{"compound": "Si0.727C0.216N0.057:H glass (12 at.% H, mass density 2.331 g cm⁻³)", "method": "r²SCAN+rVV10", "remark": "a learned potential made the glass", "Young's modulus [GPa]": 132, "mean bond length [Å]": 2.111, "formation energy [eV/atom]": 0.106, "pressure [GPa]": -3.0}
{"compound": "Si0.28B0.36N0.36:H glass (50 at.% H, mass density 1.969 g cm⁻³)", "method": "r²SCAN+rVV10", "remark": "a learned potential made the glass", "Young's modulus [GPa]": 87.2, "mean bond length [Å]": 1.658, "formation energy [eV/atom]": -0.303, "pressure [GPa]": 8.9}
{"compound": "boron-carbon glass (5 at.% B and 95 at.% C, mass density 3.330 g cm⁻³)", "method": "r²SCAN+rVV10", "remark": "a learned potential made the glass", "Young's modulus [GPa]": 875, "mean coordination": 3.92, "mean bond length [Å]": 1.533, "formation energy [eV/atom]": 0.569, "pressure [GPa]": 17}
{"compound": "amorphous silicon-carbon-nitrogen-hydrogen (30 at.% Si, 17 at.% C, 5 at.% N and 48 at.% H, mass density 2.214 g cm⁻³)", "method": "r²SCAN+rVV10", "remark": "a learned potential made the glass", "Young's modulus [GPa]": 115, "mean bond length [Å]": 1.855, "formation energy [eV/atom]": -0.0573, "pressure [GPa]": 7.0}
{"compound": "Si0.105C0.895:H glass (5 at.% H, mass density 2.803 g cm⁻³)", "method": "r²SCAN+rVV10", "remark": "a learned potential made the glass", "Young's modulus [GPa]": 405, "mean coordination": 3.57, "mean bond length [Å]": 1.603, "formation energy [eV/atom]": 0.552, "pressure [GPa]": 4.6}
{"compound": "B0.212C0.588N0.2:H glass (15 at.% H, mass density 2.270 g cm⁻³)", "method": "r²SCAN+rVV10", "remark": "a learned potential made the glass", "Young's modulus [GPa]": 236, "mean coordination": 3.21, "mean bond length [Å]": 1.471, "formation energy [eV/atom]": 0.0114, "pressure [GPa]": 4.5}
{"compound": "B0.606C0.255N0.138:H glass (6 at.% H, mass density 2.337 g cm⁻³)", "method": "r²SCAN+rVV10", "remark": "a learned potential made the glass", "Young's modulus [GPa]": 282, "mean coordination": 4.06, "mean bond length [Å]": 1.625, "formation energy [eV/atom]": -0.0415, "pressure [GPa]": 1.3}
{"compound": "amorphous B66Si29H5 at 2.212 g/cm³", "method": "r²SCAN+rVV10", "remark": "a learned potential made the glass", "Young's modulus [GPa]": 173, "mean coordination": 5.24, "mean bond length [Å]": 1.933, "formation energy [eV/atom]": 0.259, "pressure [GPa]": -3.7}
{"compound": "boron-carbon-nitrogen glass (18 at.% B, 65 at.% C and 17 at.% N, mass density 2.510 g cm⁻³)", "method": "r²SCAN+rVV10", "remark": "a learned potential made the glass", "Young's modulus [GPa]": 322, "mean coordination": 3.13, "mean bond length [Å]": 1.461, "formation energy [eV/atom]": 0.197, "pressure [GPa]": 1.9}
{"compound": "boron-carbon-nitrogen glass (42 at.% B, 34 at.% C and 24 at.% N, mass density 2.970 g cm⁻³)", "method": "r²SCAN+rVV10", "remark": "a learned potential made the glass", "Young's modulus [GPa]": 509, "mean coordination": 3.81, "mean bond length [Å]": 1.561, "formation energy [eV/atom]": -0.155, "pressure [GPa]": 10}
{"compound": "boron-carbon-nitrogen glass (31 at.% B, 52 at.% C and 17 at.% N, mass density 2.727 g cm⁻³)", "method": "r²SCAN+rVV10", "remark": "a learned potential made the glass", "Young's modulus [GPa]": 412, "mean coordination": 3.45, "mean bond length [Å]": 1.516, "formation energy [eV/atom]": 0.0793, "pressure [GPa]": 7.2}
{"compound": "boron-carbon-nitrogen glass (26 at.% B, 65 at.% C and 9 at.% N, mass density 2.944 g cm⁻³)", "method": "r²SCAN+rVV10", "remark": "a learned potential made the glass", "Young's modulus [GPa]": 527, "mean coordination": 3.69, "mean bond length [Å]": 1.546, "formation energy [eV/atom]": 0.327, "pressure [GPa]": 12}